Calculated properties

## BaSrZnWO6 (F-43m, No. 216)
r²SCAN results
remark: doubtful: it includes the strain energy of another functional's geometry
mixing energy relative to Ba2ZnWO6 and Sr2ZnWO6 in the Fm-3m structure: 6.608 meV per atom